With scalar-relativistic Hartree-Fock, we obtain for the Ar + La system (two neutral atoms in free space) (lowest-energy state found, with respect to the isolated atoms) (remark: not checked against measurements) an interaction energy at a separation of 2 Å of 7.194 eV, an interaction energy at a separation of 2.2 Å of 3.863 eV, an interaction energy at a separation of 2.4 Å of 2.102 eV, an interaction energy at a separation of 2.6 Å of 1.133 eV, an interaction energy at a separation of 2.8 Å of 0.641 eV and an interaction energy at a separation of 3 Å of 0.391 eV.
Calculations on the Kr + Sb system (two neutral atoms in free space) (lowest-energy state found, with respect to the isolated atoms) with scalar-relativistic ωB97M-V (remark: not checked against measurements) yield an interaction energy at a separation of 3.5 Å of 0.078 eV and an interaction energy at a separation of 3.75 Å of 0.021 eV.
With scalar-relativistic PBE0, we obtain for an isolated pair of neutral P and Pd atoms (lowest electronic state found, relative to the separate atoms) (remark: not checked against measurements) an interaction energy at a separation of 1.2 Å of 36.15 eV, an interaction energy at a separation of 1.3 Å of 21.57 eV, an interaction energy at a separation of 1.4 Å of 12.43 eV, an interaction energy at a separation of 1.5 Å of 6.602 eV, an interaction energy at a separation of 1.6 Å of 2.888 eV and an interaction energy at a separation of 1.8 Å of -0.857 eV.
Calculations on the Ne + V system (two neutral atoms in free space) (lowest-energy state found, with respect to the isolated atoms) with scalar-relativistic r2SCAN (remark: not checked against measurements; r2SCAN's free V atom has a configuration that isn't the lowest in CCSD(T)) yield an interaction energy at a separation of 0.7 Å of 164.6 eV, an interaction energy at a separation of 0.8 Å of 104.7 eV, an interaction energy at a separation of 0.9 Å of 69.60 eV, an interaction energy at a separation of 1 Å of 46.66 eV, an interaction energy at a separation of 1.1 Å of 30.49 eV and an interaction energy at a separation of 1.2 Å of 19.54 eV.
With scalar-relativistic MP2, we obtain for the Ba + Hf system (two neutral atoms in free space) (lowest-energy state found, with respect to the isolated atoms) (remark: not checked against measurements; lacks spin-orbit coupling, which matters here) an interaction energy at a separation of 1.8 Å of 12.34 eV, an interaction energy at a separation of 2 Å of 4.888 eV, an interaction energy at a separation of 2.2 Å of 2.069 eV, an interaction energy at a separation of 2.4 Å of 0.938 eV and an interaction energy at a separation of 2.6 Å of 0.249 eV.
Calculations on the Be + Pd system (two neutral atoms in free space) (lowest-energy state found, with respect to the isolated atoms) with scalar-relativistic ωB97M-V (remark: not checked against measurements) yield an interaction energy at a separation of 0.125 Å of 8473.4 eV, an interaction energy at a separation of 0.15 Å of 6140.1 eV, an interaction energy at a separation of 0.2 Å of 3623.2 eV, an interaction energy at a separation of 0.25 Å of 2338.0 eV, an interaction energy at a separation of 0.3 Å of 1554.8 eV and an interaction energy at a separation of 0.35 Å of 1059.3 eV.
Calculations on the O + Ba system (two neutral atoms in free space) (lowest-energy state found, with respect to the isolated atoms) with scalar-relativistic Hartree-Fock (remark: not checked against measurements) yield an interaction energy at a separation of 0.2 Å of 8078.6 eV, an interaction energy at a separation of 0.25 Å of 4974.7 eV, an interaction energy at a separation of 0.3 Å of 3290.6 eV, an interaction energy at a separation of 0.35 Å of 2296.6 eV, an interaction energy at a separation of 0.4 Å of 1644.5 eV and an interaction energy at a separation of 0.45 Å of 1192.5 eV.
With scalar-relativistic PBE0, we obtain for the Rh + I system (two neutral atoms in free space) (lowest-energy state found, with respect to the isolated atoms) (remark: not checked against measurements) an interaction energy at a separation of 0.35 Å of 8961.5 eV, an interaction energy at a separation of 0.4 Å of 6193.5 eV, an interaction energy at a separation of 0.45 Å of 4481.1 eV, an interaction energy at a separation of 0.5 Å of 3334.5 eV, an interaction energy at a separation of 0.6 Å of 1898.3 eV and an interaction energy at a separation of 0.7 Å of 1095.0 eV.
With scalar-relativistic CCSD(T), we obtain for an isolated pair of neutral Cr and Ga atoms (lowest electronic state found, relative to the separate atoms) (remark: not checked against measurements) an interaction energy at a separation of 2.2 Å of -0.545 eV and an interaction energy at a separation of 2.4 Å of -1.035 eV.
Calculations on the He + Mg system (two neutral atoms in free space) (lowest-energy state found, with respect to the isolated atoms) with scalar-relativistic CCSD(T) (remark: not checked against measurements) yield an interaction energy at a separation of 2 Å of 0.719 eV, an interaction energy at a separation of 2.2 Å of 0.488 eV, an interaction energy at a separation of 2.4 Å of 0.325 eV, an interaction energy at a separation of 2.6 Å of 0.211 eV, an interaction energy at a separation of 2.8 Å of 0.134 eV and an interaction energy at a separation of 3 Å of 0.083 eV.
Calculations on the Cl + Lu system (two neutral atoms in free space) (lowest-energy state found, with respect to the isolated atoms) with scalar-relativistic PBE0 (remark: not checked against measurements) yield an interaction energy at a separation of 0.3 Å of 7071.7 eV, an interaction energy at a separation of 0.35 Å of 4718.6 eV, an interaction energy at a separation of 0.4 Å of 3267.3 eV, an interaction energy at a separation of 0.45 Å of 2307.7 eV, an interaction energy at a separation of 0.5 Å of 1649.6 eV and an interaction energy at a separation of 0.6 Å of 893.7 eV.
Calculations on the Cl + Tl system (two neutral atoms in free space) (lowest-energy state found, with respect to the isolated atoms) with scalar-relativistic PBE0 (remark: not checked against measurements; lacks spin-orbit coupling, which matters here) yield an interaction energy at a separation of 1.6 Å of 10.33 eV, an interaction energy at a separation of 1.8 Å of 1.764 eV, an interaction energy at a separation of 2 Å of -2.145 eV and an interaction energy at a separation of 2.2 Å of -3.794 eV.
With scalar-relativistic r2SCAN, we obtain for the Be + Ba system (two neutral atoms in free space) (lowest-energy state found, with respect to the isolated atoms) (remark: not checked against measurements) an interaction energy at a separation of 0.125 Å of 10145.5 eV, an interaction energy at a separation of 0.15 Å of 7408.2 eV, an interaction energy at a separation of 0.2 Å of 4334.2 eV, an interaction energy at a separation of 0.25 Å of 2709.2 eV, an interaction energy at a separation of 0.3 Å of 1791.2 eV and an interaction energy at a separation of 0.35 Å of 1248.3 eV.
With scalar-relativistic r2SCAN, we obtain for the Fe + Cu system (two neutral atoms in free space) (lowest-energy state found, with respect to the isolated atoms) (remark: not checked against measurements) an interaction energy at a separation of 0.25 Å of 8049.6 eV, an interaction energy at a separation of 0.3 Å of 5205.4 eV, an interaction energy at a separation of 0.35 Å of 3555.3 eV, an interaction energy at a separation of 0.4 Å of 2482.5 eV, an interaction energy at a separation of 0.45 Å of 1699.6 eV and an interaction energy at a separation of 0.5 Å of 1186.1 eV.
With scalar-relativistic CCSD(T), we obtain for an isolated pair of neutral Cl atoms (lowest electronic state found, relative to the separate atoms) (remark: not checked against measurements) an interaction energy at a separation of 1.4 Å of 8.263 eV, an interaction energy at a separation of 1.5 Å of 3.562 eV, an interaction energy at a separation of 1.6 Å of 0.703 eV, an interaction energy at a separation of 1.8 Å of -1.887 eV and an interaction energy at a separation of 2 Å of -2.423 eV.
With scalar-relativistic PBE0, we obtain for the Mg + Kr system (two neutral atoms in free space) (lowest-energy state found, with respect to the isolated atoms) (remark: not checked against measurements) an interaction energy at a separation of 0.2 Å of 8257.1 eV, an interaction energy at a separation of 0.25 Å of 5178.1 eV, an interaction energy at a separation of 0.3 Å of 3386.6 eV, an interaction energy at a separation of 0.35 Å of 2304.4 eV, an interaction energy at a separation of 0.4 Å of 1632.1 eV and an interaction energy at a separation of 0.45 Å of 1199.3 eV.
Calculations on the Xe + Tl system (two neutral atoms in free space) (lowest-energy state found, with respect to the isolated atoms) with scalar-relativistic MP2 (remark: not checked against measurements; lacks spin-orbit coupling, which matters here) yield an interaction energy at a separation of 2 Å of 9.767 eV, an interaction energy at a separation of 2.2 Å of 5.114 eV, an interaction energy at a separation of 2.4 Å of 2.652 eV, an interaction energy at a separation of 2.6 Å of 1.328 eV, an interaction energy at a separation of 2.8 Å of 0.619 eV and an interaction energy at a separation of 3 Å of 0.248 eV.
Calculations on the Fe + Sn system (two neutral atoms in free space) (lowest-energy state found, with respect to the isolated atoms) with scalar-relativistic LDA (remark: not checked against measurements) yield an interaction energy at a separation of 0.7 Å of 610.4 eV, an interaction energy at a separation of 0.8 Å of 372.3 eV, an interaction energy at a separation of 0.9 Å of 236.6 eV, an interaction energy at a separation of 1 Å of 152.7 eV, an interaction energy at a separation of 1.1 Å of 97.61 eV and an interaction energy at a separation of 1.2 Å of 61.21 eV.
With scalar-relativistic MP2, we obtain for the V + Xe system (two neutral atoms in free space) (lowest-energy state found, with respect to the isolated atoms) (remark: not checked against measurements) an interaction energy at a separation of 0.4 Å of 3773.6 eV, an interaction energy at a separation of 0.45 Å of 2742.9 eV, an interaction energy at a separation of 0.5 Å of 2010.5 eV, an interaction energy at a separation of 0.6 Å of 1100.3 eV, an interaction energy at a separation of 0.7 Å of 650.8 eV and an interaction energy at a separation of 0.8 Å of 412.4 eV.
Calculations on an isolated pair of neutral Si and Au atoms (lowest electronic state found, relative to the separate atoms) with scalar-relativistic CCSD(T) (remark: not checked against measurements) yield an interaction energy at a separation of 1.1 Å of 79.28 eV, an interaction energy at a separation of 1.2 Å of 49.31 eV, an interaction energy at a separation of 1.3 Å of 30.26 eV, an interaction energy at a separation of 1.4 Å of 18.09 eV, an interaction energy at a separation of 1.5 Å of 10.21 eV and an interaction energy at a separation of 1.6 Å of 5.075 eV.
With scalar-relativistic CCSD(T), we obtain for an isolated pair of neutral Br and Os atoms (lowest electronic state found, relative to the separate atoms) (remark: not checked against measurements; lacks spin-orbit coupling, which matters here) an interaction energy at a separation of 1.1 Å of 135.2 eV, an interaction energy at a separation of 1.2 Å of 84.81 eV, an interaction energy at a separation of 1.3 Å of 53.14 eV, an interaction energy at a separation of 1.4 Å of 32.96 eV, an interaction energy at a separation of 1.5 Å of 20.00 eV and an interaction energy at a separation of 1.6 Å of 11.42 eV.
With scalar-relativistic MP2, we obtain for the Cl + Rb system (two neutral atoms in free space) (lowest-energy state found, with respect to the isolated atoms) (remark: not checked against measurements) an interaction energy at a separation of 1.5 Å of 20.29 eV, an interaction energy at a separation of 1.6 Å of 13.68 eV, an interaction energy at a separation of 1.8 Å of 4.927 eV, an interaction energy at a separation of 2 Å of 0.074 eV and an interaction energy at a separation of 2.2 Å of -2.491 eV.
Calculations on an isolated pair of neutral Ga and In atoms (lowest electronic state found, relative to the separate atoms) with scalar-relativistic LDA (remark: not checked against measurements) yield an interaction energy at a separation of 2.2 Å of -1.264 eV and an interaction energy at a separation of 2.4 Å of -1.726 eV.
With scalar-relativistic r2SCAN, we obtain for an isolated pair of neutral Tc and W atoms (lowest electronic state found, relative to the separate atoms) (remark: not checked against measurements; r2SCAN's free Tc atom has a configuration that isn't the lowest in CCSD(T); lacks spin-orbit coupling, which matters here) an interaction energy at a separation of 1.8 Å of -2.560 eV and an interaction energy at a separation of 2 Å of -3.674 eV.
With scalar-relativistic ωB97M-V, we obtain for an isolated pair of neutral Mo and Os atoms (lowest electronic state found, relative to the separate atoms) (remark: not checked against measurements) an interaction energy at a separation of 0.8 Å of 646.4 eV, an interaction energy at a separation of 0.9 Å of 380.5 eV and an interaction energy at a separation of 1 Å of 225.9 eV.
Calculations on a neutral Rh atom interacting with a second neutral Rh atom in vacuum (lowest-energy state found, with respect to the isolated atoms) with scalar-relativistic Hartree-Fock (remark: not checked against measurements) yield an interaction energy at a separation of 0.35 Å of 8124.4 eV, an interaction energy at a separation of 0.4 Å of 5566.3 eV, an interaction energy at a separation of 0.45 Å of 3956.9 eV, an interaction energy at a separation of 0.5 Å of 2908.2 eV, an interaction energy at a separation of 0.6 Å of 1661.4 eV and an interaction energy at a separation of 0.7 Å of 965.8 eV.
With scalar-relativistic CCSD(T), we obtain for the Te + La system (two neutral atoms in free space) (lowest-energy state found, with respect to the isolated atoms) (remark: not checked against measurements) an interaction energy at a separation of 0.9 Å of 510.8 eV, an interaction energy at a separation of 1 Å of 334.5 eV, an interaction energy at a separation of 1.1 Å of 226.4 eV, an interaction energy at a separation of 1.2 Å of 157.5 eV, an interaction energy at a separation of 1.3 Å of 110.9 eV and an interaction energy at a separation of 1.4 Å of 78.08 eV.
Calculations on an isolated pair of neutral Mg and Te atoms (lowest electronic state found, relative to the separate atoms) with scalar-relativistic CCSD(T) (remark: not checked against measurements) yield an interaction energy at a separation of 0.2 Å of 11012.3 eV, an interaction energy at a separation of 0.25 Å of 6792.6 eV, an interaction energy at a separation of 0.3 Å of 4519.9 eV, an interaction energy at a separation of 0.35 Å of 3154.2 eV, an interaction energy at a separation of 0.45 Å of 1614.4 eV and an interaction energy at a separation of 0.5 Å of 1194.2 eV.
With scalar-relativistic MP2, we obtain for the Zn + Pt system (two neutral atoms in free space) (lowest-energy state found, with respect to the isolated atoms) (remark: not checked against measurements; lacks spin-orbit coupling, which matters here; less sure, as one determinant describes the pair poorly) an interaction energy at a separation of 2.2 Å of -1.718 eV.
Calculations on the Sb + Ta system (two neutral atoms in free space) (lowest-energy state found, with respect to the isolated atoms) with scalar-relativistic r2SCAN (remark: not checked against measurements) yield an interaction energy at a separation of 0.9 Å of 448.3 eV and an interaction energy at a separation of 1 Å of 285.4 eV.
With scalar-relativistic ωB97M-V, we obtain for the Br + Kr system (two neutral atoms in free space) (lowest-energy state found, with respect to the isolated atoms) (remark: not checked against measurements) an interaction energy at a separation of 0.7 Å of 638.1 eV, an interaction energy at a separation of 0.8 Å of 390.8 eV, an interaction energy at a separation of 0.9 Å of 253.9 eV, an interaction energy at a separation of 1 Å of 170.7 eV, an interaction energy at a separation of 1.1 Å of 116.0 eV and an interaction energy at a separation of 1.2 Å of 79.09 eV.
With scalar-relativistic Hartree-Fock, we obtain for an isolated pair of neutral Mn and Ba atoms (lowest electronic state found, relative to the separate atoms) (remark: not checked against measurements) an interaction energy at a separation of 0.3 Å of 8606.8 eV, an interaction energy at a separation of 0.35 Å of 5820.1 eV, an interaction energy at a separation of 0.4 Å of 4090.3 eV, an interaction energy at a separation of 0.45 Å of 2926.9 eV, an interaction energy at a separation of 0.5 Å of 2092.8 eV and an interaction energy at a separation of 0.6 Å of 1132.2 eV.